Si-precovered Mo(110) (10.7 Si per nm²) with adsorbed SiH₄, 1.12 nm² cell; rev-vdW-DF2 (remark: this method missed its lab check on clean surfaces); Ead (negative = bound) -0.25 eV
SiO adsorbed on Si-terminated Mo5Si3(110); r2SCAN+rVV10//rev-vdW-DF2 (remark: the same calculation in rev-vdW-DF2 missed its lab check); Ead (negative = bound) -2.62 eV; ΔE_form with H₂O, SiH₄ and H₂ gases as the energy reference -0.87 eV
Ti_Si antisite 5.1 Å below the Si/Ti-terminated Ti₅Si₃(0001) surface; BEEF-vdW on rescaled rev-vdW-DF2 geometries (remark: the same calculation in rev-vdW-DF2 missed its lab check on pure metals); substitutional formation energy E_form (Ti supplied by solid titanium, Si removed to solid silicon) 3.03 eV
O₃ over fluorinated c-Y₂O₃(111) (bixbyite, 3.1 F_br per nm²), coverage 0.52 per nm², intact; r2SCAN+rVV10 (remark: the gap nearly closes, so it's sensitive to the cell and method); minimum O-Y distance between adsorbate O and surface Y 2.53 Å; largest change in d(O–O) from the free to the adsorbed molecule 0.057 Å
a-InGaZnO (In:Ga:Zn = 1:3:2), O atom (bonded to 2 In, 1 Ga and 1 Zn; 3.69 Å from the defect) at interstitial H (charge -1; as a hydroxyl; nearest metals Zn at 2.6 Å, Ga at 2.6 Å, Ga at 2.7 Å, In at 3.3 Å and In at 3.3 Å); r2SCAN meta-GGA (remark: not checked against measurements; a learned potential made the glass; metals trap two of the electrons, and in HSE06 such forms are almost never as stable as charge +1; without the cell's charged background, about 0.2 eV higher per unit of positive charge; with the core hole its sign may differ); initial-state oxygen 1s core-electron binding energy minus its mean value in the film without defects -0.07 eV; O 1s binding energy shift without final-state effects, relative to the same atom in the absence of the defect -0.29 eV
pair of neutral Ni and Zr atoms in vacuum, lowest electronic state found, classical scattering by the repulsive part of the potential, by centre-of-mass energy; scalar-relativistic MP2 (remark: not checked against measurements; less sure, as one determinant describes the pair poorly; far from CCSD(T), as second order isn't enough); σMT(E = 100 eV) 3.63 Å²; σMT(E = 300 eV) 2.36 Å²; σMT(E = 1000 eV) 1.36 Å²; σMT(E = 3000 eV) 0.723 Å²
hydroxylated monoclinic HfO2(-111), with 2.3 terminal OH and 2.3 bridging OH per nm², surface Hf atom (bonded to 5 O, and to O of the adsorbate; 1.6 Å below the adsorbate-free surface's top heavy atom) beside intact adsorbed CF3COOH, coverage 0.76 per nm²; PBEsol ΔSCF on r2SCAN+rVV10 geometries (remark: its lab check passed, but had no case like this; at best metastable, as a reacted form is lower; a bond of the surface opens; less sure for a transition metal in a compound); EB(Hf 4f7/2) − EB(substrate Hf 4f7/2) -0.06 eV
the 180° domain wall on (010) in polar orthorhombic (Pca21) Hf0.5Zr0.5O2, with the tetragonal pattern reversed and the polar layers in register, which is locally Pbca, cations ordered in planes that alternate along c, at -2% biaxial strain across the polar axis; HSE06 on r2SCAN+rVV10 geometries (remark: not checked against measurements); computed E_gap (of a single domain, on the supercell's k-mesh) 5.64 eV; computed E_gap (with the walls, on the supercell's k-mesh) 5.62 eV; valence band edge relative to the single-domain value -0.01 eV; Ec − Ec(single domain) -0.04 eV
wurtzite ZnO with Cd on 25% of the cation sites, (0001) film at -1% biaxial strain, one quasi-random Zn36Cd12O48 cell; DFT-LDA (remark: not checked against measurements; the gap is narrow, which makes responses unsure); static relative permittivity εr normal to c at constant strain 11.24; static dielectric constant parallel to c at constant strain, ε∥^S 11.67
bixbyite In₂O₃ [Ia3̄], silicon substituting for indium, charge +1, on the In site with 6 O at 2.18 Å, atom: O with 1 Si at 1.86 Å and 3 In at 2.22 to 2.31 Å, 1.9 Å from the defect; PBEsol ΔSCF on r2SCAN geometries (remark: such values missed their lab check); ΔEB(O 1s) relative to the perfect crystal 0.49 eV
C [Fd3̄m], substitutional copper dopant, net spin 3 μB at charge 0 and 2 μB at charge -1; HISS (remark: such values missed their lab check); structural relaxation energy of the q = 0 state from the atomic positions of the q = -1 state 0.20 eV; Huang–Rhys S of the final charge state 0 after a vertical transition at the geometry of charge state -1 4.1; effective phonon energy at charge 0, 0/-1 configuration coordinate 48 meV; structural relaxation energy of the q = -1 state from the atomic positions of the q = 0 state 0.17 eV; Huang–Rhys S of the final charge state -1 after a vertical transition at the geometry of charge state 0 3.7; effective phonon energy at charge -1, 0/-1 configuration coordinate 46 meV
fluorine substituting for oxygen in amorphous indium gallium zinc oxide (In:Ga:Zn = 3:2:1), charge -1, as a fluoride ion, with two electrons trapped near it, with F bonded to Zn at 1.97 Å, Ga at 2.10 Å; r2SCAN meta-GGA (remark: a learned potential made the glass); highest harmonic vibrational frequency of the defect atoms (host fixed) 441 cm⁻¹; Bader charge q_Bader of that F -0.83 e
(2×1)-reconstructed Si(100) surface with each dimer atom capped by a single H, band of the skeletal bend at N bonded to two C and Hf (mixed with the skeletal bend at Hf bonded to three N and Si; the higher in wavenumber of 2 such; 2 modes per cell) at the reacting site after the step Si-H* + Hf(NEtMe)4 → Si-Hf(NEtMe)3* + HNEtMe, 1.2 nm² cell; rev-vdW-DF2 (remark: the product may have lower forms); intensity-weighted mean harmonic frequency 415 cm⁻¹
O monovacancy close to the am-Al₂O₃/beta-Ga₂O₃(2̄01) heterointerface, 0.7 Å into the amorphous Al2O3 from interface 2, total charge 0, reaction: the O vacancy + H2 → 2 H on its cations; RPBE (remark: one path at one site in one model; not checked against measurements); EIS relative to neutral site + H₂(g) 2.00 eV; ETS relative to neutral site + H₂(g) 2.30 eV; final-state energy on the reaction path, measured from the unreacted neutral site and isolated H₂ 0.96 eV
a-InGaZnO (In:Ga:Zn = 1:1:2), O atom (bonded to 1 In and 3 Zn at 1.95 to 2.11 Å), defect-free, quenched sample 4; r2SCAN meta-GGA (remark: such values missed their lab check; a learned potential made the glass); ¹⁷O QCC (C_Q) -2.79 MHz; quadrupolar asymmetry 0.27
gaseous SiF2⁺, doublet, cation of: silicon difluoride; ωB97X-D3(BJ); Hirshfeld charge of the silicon atom 1.11 e; Hirshfeld charge q(F) per atom -0.05 e; Hirshfeld ρs(Si) 0.81; Hirshfeld atomic spin population of each F 0.10